Simulation summary

r2SCAN gives PrEuCuS3 (Pnma) an elastic constant (C44) of 44.9 GPa, an elastic constant (C55) of 47.0 GPa and an elastic constant (C66) of 34.5 GPa.

r2SCAN predicts that Pd3PtGe4 (Pm) has an elastic constant (C44) of 65.2 GPa, an elastic constant (C55) of 85.7 GPa, an elastic constant (C66) of 73.2 GPa, an elastic constant (C15) of 0.3 GPa, an elastic constant (C25) of 1.7 GPa and an elastic constant (C35) of 1.0 GPa.

r2SCAN+rVV10 gives HgAs2 (C2/m) an elastic constant (C46) of -5.3 GPa.

r2SCAN+rVV10 gives Ag<sub>3</sub>MgSb<sub>4</sub>Sr<sub>2</sub> (P-4m2, No. 115) an elastic constant (C11) of 83.5 GPa, an elastic constant (C12) of 43.4 GPa, an elastic constant (C13) of 39.3 GPa, an elastic constant (C33) of 99.6 GPa, an elastic constant (C44) of 22.3 GPa and an elastic constant (C66) of 14.4 GPa.

r2SCAN predicts that Ag<sub>4</sub>S<sub>4</sub>Te (I4/m, No. 87) has an elastic constant (C11) of 67.3 GPa, an elastic constant (C12) of 54.1 GPa, an elastic constant (C13) of 50.9 GPa, an elastic constant (C33) of 53.0 GPa, an elastic constant (C44) of 1.5 GPa and an elastic constant (C66) of 27.7 GPa.

r2SCAN predicts that B<sub>4</sub>Rh<sub>5</sub> (P6<sub>3</sub>/mmc, No. 194) has an elastic constant (C11) of 393 GPa, an elastic constant (C12) of 220 GPa, an elastic constant (C13) of 235 GPa, an elastic constant (C33) of 289 GPa and an elastic constant (C44) of 149 GPa.

r2SCAN+rVV10 predicts that C10H12N2O7 (P1) has an elastic constant (C11) of 39.1 GPa, an elastic constant (C12) of 15.6 GPa, an elastic constant (C13) of 27.8 GPa, an elastic constant (C22) of 45.4 GPa, an elastic constant (C23) of 12.0 GPa and an elastic constant (C33) of 37.8 GPa.

r2SCAN gives La2CoPt3Ge4 (P-4m2) an elastic constant (C11) of 202 GPa, an elastic constant (C12) of 69.6 GPa, an elastic constant (C13) of 108 GPa, an elastic constant (C33) of 185 GPa, an elastic constant (C44) of 63.2 GPa and an elastic constant (C66) of 36.8 GPa.

r2SCAN+rVV10 predicts that KSe<sub>4</sub>Sn<sub>2</sub> (Cm, No. 8) has an elastic constant (C11) of 35.6 GPa, an elastic constant (C12) of 13.8 GPa, an elastic constant (C13) of 7.8 GPa, an elastic constant (C22) of 44.6 GPa, an elastic constant (C23) of 6.8 GPa and an elastic constant (C33) of 40.4 GPa.

r2SCAN+rVV10 gives As<sub>2</sub>CuF<sub>8</sub> (C2/m, No. 12) (remark: elastically unstable) an elastic constant (C46) of 0.1 GPa.

r2SCAN+U predicts that tavorite lithium iron fluorosulfate (P-1, No. 2) has an elastic constant (C45) of 4.1 GPa, an elastic constant (C46) of 2.9 GPa and an elastic constant (C56) of 5.6 GPa.

r2SCAN predicts that CaO<sub>4</sub>Sr (C2, No. 5) has an elastic constant (C11) of 151 GPa, an elastic constant (C12) of 67.9 GPa, an elastic constant (C13) of 74.2 GPa, an elastic constant (C22) of 121 GPa, an elastic constant (C23) of 48.0 GPa and an elastic constant (C33) of 136 GPa.

r2SCAN predicts that CaIr2O6 (P-31m) has an elastic constant (C11) of 238 GPa, an elastic constant (C12) of 131 GPa, an elastic constant (C13) of 73.6 GPa, an elastic constant (C33) of 103 GPa, an elastic constant (C44) of 48.3 GPa and an elastic constant (C15) of 8.5 GPa.

r2SCAN gives Ag<sub>2</sub>F<sub>8</sub>GeSr (P2/m, No. 10) an elastic constant (C46) of -3.2 GPa.

r2SCAN predicts that IrScZn<sub>2</sub> (Pmmn, No. 59) has an elastic constant (C44) of 39.6 GPa, an elastic constant (C55) of 25.7 GPa and an elastic constant (C66) of 29.2 GPa.

r2SCAN gives Al<sub>2</sub>AuRu (P4/mmm, No. 123) an elastic constant (C11) of 278 GPa, an elastic constant (C12) of 149 GPa, an elastic constant (C13) of 133 GPa, an elastic constant (C33) of 280 GPa, an elastic constant (C44) of 93.0 GPa and an elastic constant (C66) of 95.2 GPa.

r2SCAN+rVV10 predicts that AgBa<sub>7</sub>O<sub>2</sub>Sb<sub>2</sub> (I4/mmm, No. 139) has an elastic constant (C11) of 66.0 GPa, an elastic constant (C12) of 26.6 GPa, an elastic constant (C13) of 23.7 GPa, an elastic constant (C33) of 54.1 GPa, an elastic constant (C44) of 18.5 GPa and an elastic constant (C66) of 21.8 GPa.

r2SCAN gives S<sub>7</sub>Sc<sub>5</sub> (C2/m, No. 12) an elastic constant (C44) of 25.8 GPa, an elastic constant (C55) of 47.5 GPa, an elastic constant (C66) of 65.4 GPa, an elastic constant (C15) of -7.0 GPa, an elastic constant (C25) of -0.8 GPa and an elastic constant (C35) of 1.4 GPa.

r2SCAN+rVV10 gives C<sub>22</sub>H<sub>12</sub>N<sub>6</sub>NiS<sub>4</sub> (P-1, No. 2) an elastic constant (C44) of 11.1 GPa, an elastic constant (C55) of 12.0 GPa, an elastic constant (C66) of 9.6 GPa, an elastic constant (C14) of 7.6 GPa, an elastic constant (C15) of 4.2 GPa and an elastic constant (C16) of -4.2 GPa.

r2SCAN predicts that CHf<sub>4</sub>N (I4<sub>1</sub>md, No. 109) has an elastic constant (C11) of 366 GPa, an elastic constant (C12) of 102 GPa, an elastic constant (C13) of 105 GPa, an elastic constant (C33) of 393 GPa, an elastic constant (C44) of 130 GPa and an elastic constant (C66) of 45.7 GPa.

r2SCAN+rVV10 gives BiSe<sub>5</sub>Sn<sub>4</sub> (I4, No. 79) (remark: elastically unstable) an elastic constant (C11) of 104 GPa, an elastic constant (C12) of 33.1 GPa, an elastic constant (C13) of 14.5 GPa, an elastic constant (C33) of 70.3 GPa, an elastic constant (C44) of -1.6 GPa and an elastic constant (C66) of 22.5 GPa.

r2SCAN+rVV10 predicts that Al(C4O4)(OH)·3H2O (P-1) has an elastic constant (C24) of -4.4 GPa, an elastic constant (C25) of -0.7 GPa, an elastic constant (C26) of 12.0 GPa, an elastic constant (C34) of -15.9 GPa, an elastic constant (C35) of -3.8 GPa and an elastic constant (C36) of 1.1 GPa.

r2SCAN gives LaZnIn (P63mc) an elastic constant (C11) of 119 GPa, an elastic constant (C12) of 42.9 GPa, an elastic constant (C13) of 36.1 GPa, an elastic constant (C33) of 81.7 GPa and an elastic constant (C44) of 53.3 GPa.

r2SCAN gives LaRuIrP2 (I-4m2) an elastic constant (C11) of 297 GPa, an elastic constant (C12) of 122 GPa, an elastic constant (C13) of 80.0 GPa, an elastic constant (C33) of 151 GPa, an elastic constant (C44) of 14.3 GPa and an elastic constant (C66) of 144 GPa.